Calculated properties

Formula, Symmetry, System, Method, Remark, Result
an extra O atom in amorphous W2C, -, "mean over cells, without zero-point energy", PBEsol on rescaled r2SCAN geometries, "not checked against measurements; an unconverged hop may be higher; a most stable site has a host atom moved to another place, and a lower one may have been missed; for H in metallic glasses such barriers are mostly above the measured ones; a learned potential made the glass", diffusion activation energy 2.77 eV
hexagonal La2O3, P-3m1, "Si on La's site next to Zr on La's site, charge +1, spin 1/2, about Cs symmetry, nucleus: Zr with 5 O at 2.04 to 2.45 Å and 1 Si at 3.09 Å, part of the defect and with the most spin", HSE06, "hardly checked against measurements for such a metal; this charge is never the stable one; much of the isotropic part may be the PAW potential's error; the isotropic part is numerically unsure by about 3 MHz; the orbital term is left out, and may be large; the isotropic part lacks core polarization", ⁹¹Zr Fermi contact term A_iso -223 MHz
α-Al2O3, -, "C-Si pair (C(O)–Si(Al)), q = +2, S = 1/2, approximately C1 symmetry", DD-PBE0 on HSE06 geometries, -, integrated spin density summed over all Al sites 0.09 electrons; integrated spin density summed over all C sites 0.70 electrons; integrated spin density summed over all O sites 0.21 electrons; integrated spin density summed over all Si sites 0.00 electrons
clean InAs(111)B-2×2, -, "reaction Al(CH3)3(g) → Al(CH3)2* + CH3* (dissociative adsorption) at two atoms of one trimer (bare As and bare As), 1.92 nm² cell", rev-vdW-DF2//r2SCAN+rVV10, r2SCAN+rVV10 missed its lab check on barriers, "barrier height referenced to the adsorbed state 1.23 eV; apparent activation energy (TS relative to the separated reactants) 0.62 eV; E_a,overall (largest energy increase from any state to a later one) 1.23 eV"
bare Au(111), -, "ordered monolayer of the carboxylic acid C12H24O2 (R-COOH → RCOO* + ½ H2, R = undecyl), 3.92 molecules per nm², 2 per cell", rev-vdW-DF2, not checked against measurements; without the herringbone reconstruction, "energy change per molecule on reaction of the gas with the uncoated surface (negative if energy is released) -0.55 eV; ΔE_rxn per unit area (vs uncoated surface + gas, negative if exothermic) -2.2 eV/nm²; substrate workfunction (WF) before SAM deposition 5.49 eV"
cyclo[C(CH2CO)CHCHCHCH](ads) on Ir(100), -, -, rev-vdW-DF2, this method missed its lab check, formation energy w.r.t. H2O(g) + CH4(g) + H2(g) 5.00 eV
AlAs, F-43m, "recoiling As atom, bonded to 4 Al, 144-atom cell at 0 K, kicked about 3° off [100], 52° from pointing at a bonded neighbour, on a line that passes 1.9 Å from the Al atom 4.3 Å ahead, one trajectory after a recoil of 13.1 eV", r2SCAN molecular dynamics, -, "number of surviving interstitials, off-site atoms and antisites 1; number of same-species replacements 0.00; final distance of the primary recoil atom from its original lattice site 1.9 Å"
"thermal ALD of Mo3Si on Si-terminated Mo3Si(110) from Mo(C6H6)2, then SiH3CH3", -, "doses: 10 Pa for 2 s then 100 Pa for 10 s, with 5 s purges", a mean-field microkinetic model on RPBE//rev-vdW-DF2 (worse than guessing on published processes), "this model missed its lab check; the model has no sink for the precursor's carbon, so any that stays limits growth; no growth of Mo3Si, with solid C favoured; that may be false, as this functional puts deposition too far uphill", net areal density of Mo atoms added per cycle at 200 °C 0.00 atoms/nm²; net areal density of Si atoms added per cycle at 200 °C 0.00 atoms/nm²
short-circuited Ru(0001)/ZrO2(111)/Ru(0001) capacitor with a polar Pca2_1 film, -, "6 cation planes thick, hcp Ru strained to fit the film, abrupt single-domain model, polarization counted from cubic fluorite, with 1 O removed for each outermost cation at its top interface, polarized toward the top interface", RPBE on r2SCAN+rVV10 geometries, the same calculation in HSE06 missed its lab check, E_C − E_F at the interface that the polarisation points away from 1.34 eV; electron Schottky barrier height with polarization pointing toward the interface 1.06 eV; φ_Bp at the interface where P points from the electrode into the film 2.56 eV; p-type SBH (polarization into the interface) 2.84 eV
clean (0001) surface of ruthenium, -, "surface Ru atom (bonded to H and 9 Ru; level with the adsorbate-free surface's top heavy atom) beside intact adsorbed (3-aminopropyl)triethoxysilane, coverage 0.63 × 10¹⁴ cm⁻²", r2SCAN+rVV10, -, bond distance R(Ru–H) 1.96 Å; shortest Ru–Ru bond length 2.57 Å; longest Ru–Ru bond length 2.76 Å
ScAl3, Pm-3m, "L1₂ structure, shear on (110) along [001], all other stresses relaxed", r2SCAN, -, strain perpendicular to the slip plane at a shear strain of 1.4% 0.0 %; strain perpendicular to the slip plane at a shear strain of 3.5% 0.1 %; strain perpendicular to the slip plane at a shear strain of 7% 0.2 %; strain perpendicular to the slip plane at a shear strain of 10.5% 0.4 %; strain perpendicular to the slip plane at a shear strain of 14% 0.9 %; strain perpendicular to the slip plane at a shear strain of 17.5% 1.5 %
wurtzite AlN co-doped with In (4.17% of cation sites) and Lu (4.17% of cation sites), -, "0 GPa, one Al44In2Lu2N48 quasirandom supercell, spatially uniform +P to −P switching through P6_3/mmc", r2SCAN+rVV10, -, anion switching displacement relative to the cations (mean) 1.180 Å; path-averaged effective charge of an anion -2.97 e
C solute at the CSL-matched Cu(111)‖Mo(110) interface, -, "solute coverage 1 atom per 1.11 nm², 10:8 coincidence cell, 5.3° rotation, Mo strained 0.3% and -1.7%", PBEsol, "the same calculation in r2SCAN missed its lab check; an idealized interface, with no sites tried inside the Mo; the conductor would break within itself first", "Rice-Wang embrittlement energy per solute atom, signed negative for embrittlers and positive for cohesion enhancers, solute ending up on the Mo fracture surface -0.77 eV"
low-cristobalite SiO2(101) (single-silanol coverage: 4.9 nm⁻²), -, "band of the Hf-O stretch of OH bonded to Hf (mixed with the bend of OH bonded to Hf; the 2nd highest in wavenumber of 3 such; one mode per cell) at the reacting site before the step Hf-O-H* + SiH(NMe2)3 → Hf-O-SiH(NMe2)2* + HNMe2 (earlier: HfCl4 binds at O-H and loses Cl as HCl, then H2O replaces the grafted group's Cl with OH, releasing HCl (three times)), A_cell = 1.6 nm²", r2SCAN+rVV10, "less sure, as it couples to atoms that were held", band composition (share of the assigned motion) 52 %
hexagonal GaN, -, "Li-Mg pair (Li(Ga)–Mg(Ga)), charge -1, spin 1, about Cs symmetry, nucleus: Ga with 4 N at 1.92 to 1.96 Å, 5.13 Å from the atom with the most spin", PBEsol on HSE06 geometries, the isotropic part lacks core polarization, ⁶⁹Ga isotropic hyperfine coupling -34.0 MHz; ⁶⁹Ga anisotropic hyperfine parameter b (A∥ = a + 2b) 1.37 MHz
the first transition state in the aqueous oxidation of the Si-Ge bond of SiH(GeH3)2-GeH3 (a cluster model of SiGe) by ClO⁻, -, "3 further explicit waters, etchant at 1 mol/L, multistep oxidation; at this point: Si-O forms", B3LYP-D4/C-PCM, -, Si(central)–Ge(leaving) bond length 2.388 Å; magnitude of the imaginary vibrational frequency 82 1/cm; silicon–oxygen separation along the forming bond 2.227 Å; angle of the bond being formed to the leaving-group bond 89 deg
hydroxylated (-111) surface of monoclinic HfO2 with 2.3 terminal OH/nm² and 2.3 bridging OH/nm², -, "band of the Hf-O stretch of O bonded to Hf and Mo (mixed with the antisymmetric Hf-O stretch of O bonded to three Hf and Mo; Mo-O stretch of O bonded to three Hf and Mo; one mode per cell) at the reacting site after the step O-H* + MoO2Cl2 → O-MoO2Cl* + HCl, A_cell = 1.3 nm²", r2SCAN+rVV10, not checked against measurements; the product may have lower forms, I_IR per cell (E ⊥ surface) 15 km/mol
zinc-blende GaAs, -, "substitutional Au impurity at the Ga site, charge +1, spin 3/2, about C3v symmetry, nucleus: Au with 4 As at 2.51 to 2.53 Å, part of the defect and with the most spin", PBEsol on HSE06 geometries, "transition-metal guests' couplings missed their lab check; the ground state is unsure; not a gapped ground state in this method; the orbital term is left out, and may be large", isotropic HFCC of gold-197 -17.1 MHz; dipolar part T of the ¹⁹⁷Au hyperfine coupling (A∥ = a_iso + 2T) 1.24 MHz
diffusion of the substitutional Mn–Ru-vacancy pair along the Σ3 (112)[1-10] STGB of CsCl-type RuAl, -, -, PBEsol, not checked against measurements, migration energy barrier in the [1-10] direction 2.36 eV
bare (001)-oriented monoclinic WO3 surface, -, "ordered monolayer of the carboxylic acid C12H25NO2 (R-COOH → RCOO* + H*, R = 11-aminoundecyl, H* on a surface anion), surface density 3.69 molecules per nm², 2 in each cell", optB88-vdW on rev-vdW-DF2 geometries, "this kind of calculation missed its lab check; such changes were mostly too negative; protons moved, so the layer isn't quite the equation's product", "work function shift ΔΦ on coating (vacuum-level step, excluding band bending) -1.83 eV"
ZrCl4 on the fully Si–F terminated Si(111) surface, -, associative (non-dissociative) adsorption at 0.87 nm⁻², ωB97M-V//r2SCAN+rVV10, "not checked against measurements; an idealized termination; at best metastable, as a reacted form is lower in r2SCAN+rVV10", "adsorption energy, defined as E(adsorbate/surface) − E(surface) − E(free adsorbate) -0.39 eV"
amorphous InGaO_x (In/Ga = 1/1), -, "Ga atom (bonded to 6 O; 3.64 Å from the defect) at interstitial H (charge -1; as a hydroxyl; nearest metals In at 2.4 Å, Ga at 2.6 Å, In at 2.8 Å, Ga at 3.1 Å and Ga at 3.3 Å)", r2SCAN, "not checked against measurements; a learned potential made the glass; metals trap two of the electrons, and in HSE06 such forms are almost never as stable as charge +1; without the cell's charged background, about 0.2 eV higher per unit of positive charge; with the core hole its sign may differ", initial-state Ga 1s binding energy relative to the average for gallium in the defect-free film -0.34 eV; initial-state Ga 1s core-level shift (CLS) from the same atom's binding energy in the pristine structure -0.07 eV
bare anatase TiO2(101), -, "Al atom (bonded to 3 C, and to O of the surface) of intact adsorbed AlMe3, coverage 0.86 per nm²", r2SCAN+rVV10, -, shortest Al–C bond 1.95 Å; largest bond length d(Al–C) 2.11 Å; adsorbate–substrate bond distance d(Al–O) 1.82 Å; perpendicular height above the outermost heavy atom of the adsorbate-free substrate 1.8 Å
rutile MgF2, P42/mnm, "Rh on Mg's site, with the pure elements as reservoirs", rev-vdW-DF2 with HSE06 band edges, not checked against measurements, defect formation energy with E_F halfway between the VBM and CBM 8.11 eV; defect charge state q (E_F at midgap) 1 e
near-surface C diffusion into the Al-terminated Al3Ti(110) slab, -, "1.4 C atoms per nm², from the lowest-energy adsorption site to the lowest-energy subsurface site at depth ≤ 2.15 Å", BEEF-vdW + harmonic transition-state theory on rescaled rev-vdW-DF2 geometries and vibrations, not checked against measurements, log₁₀[k(200 °C)/s⁻¹] 7.4; log₁₀[k(300 °C)/s⁻¹] 8.4; log₁₀[k(400 °C)/s⁻¹] 9.1
"atomic N adsorbed on bare diamond(100), with symmetric dimers (2×1)", -, coverage of 0.99 × 10¹⁴ cm⁻², ωB97M-V//r2SCAN+rVV10, the same calculation in r2SCAN+rVV10 missed its lab check, "adsorption energy, defined as E(adsorbate/surface) − E(surface) − E(free adsorbate) -3.81 eV; energy of adsorption from half an isolated N2 molecule 1.20 eV"
isolated slab with 8 metal-atom layers built from bulk P42/nmc Hf0.5Zr0.5O2 in the (100) orientation, -, "3.6 x 3.6 x 5.2 Å reference cell for hkl, interleaved Hf and Zr planes, top and bottom surfaces each with 2 H2O adsorbed per 37 Å² cell", one-shot HSE06 on r2SCAN+rVV10 orbitals and geometries, not checked against measurements; the bare film is only metastable; sensitive to the arrangement of H, "change in ionization potential relative to the bare film (from the bulk VBM, averaged over both surfaces) -1.62 eV"
(001)-oriented SrNbO3/P4mm-KNbO3/SrNbO3 heterostructure with SrO-terminated electrodes under short-circuit boundary conditions, -, "17 cation planes thick, ending in NbO2, cubic perovskite SrNbO3 strained to fit the film, started as one domain, polarity named as it started", LDA on r2SCAN+rVV10 geometries, "not checked against measurements; the film split into two opposed domains, so its polarization and field are only means; sensitive to the k-mesh; carriers spilled into the film in r2SCAN+rVV10, so barriers and fields reflect a pinned band edge, not the interface; rough, as the potential in the film isn't linear", "E_⊥ in the film (normal to the film plane, negative if opposing P) 0.3 MV/cm"
amorphous InGaZnO_x (In/Ga/Zn molar ratio 2/3/1), -, "Ga atom (bonded to 4 O; 3.40 Å from the defect) (the higher in coupling of 2 such) at an O vacancy holding one H (charge -1; as H on metal; the missing O was bonded to 2 In, 1 Ga and 1 Zn; nearest metals In at 2.1 Å, Zn at 2.1 Å, Ga at 2.3 Å, In at 2.9 Å and Ga at 3.4 Å)", LAK on r2SCAN geometries, "such values missed their lab check; a learned potential made the glass; it may ionize in a larger cell; metals trap two of the electrons, and in HSE06 such forms are almost never as stable as charge +1", NQCC C_Q for Ga-71 11.4 MHz
CH3 adsorbed on Si-terminated IrSi(011) (axes b < a < c) precovered with 2.5 CH2CHCH2 per nm², -, lateral cell area: 1.57 nm², rev-vdW-DF2, "this method missed its lab check on clean surfaces; the layer rearranges into a higher form than its reference, and a lower one may exist", energy of adsorption (negative = exothermic) -2.32 eV; adsorption energy penalty vs. the clean surface (positive = weaker binding) 0.38 eV
an extra Na atom in amorphous Ta50Si20N30, -, "relaxed from the largest voids, mean over sites", r2SCAN, "this method missed its lab check; a learned potential made the glass; some hops don't start from their lowest state; an estimate, as the glass settled further at some sites; single hops understate the barrier to diffusion", "E_sol(TS) of the lowest-barrier hop, ref. bulk Na 3.10 eV"
amorphous In-Zn oxide (In:Zn = 2:1), -, "O atom (bonded to 3 In and 1 Zn; 2.84 Å from the defect) at interstitial H (charge +1; as a hydroxyl; nearest metals In at 2.6 Å, In at 2.7 Å, In at 2.8 Å, In at 2.9 Å and In at 3.0 Å)", LAK on r2SCAN geometries, "such values missed their lab check; a learned potential made the glass; the sign means little, as η is near 1", ¹⁷O quadrupole coupling C_Q (eQV_zz/h) -2.95 MHz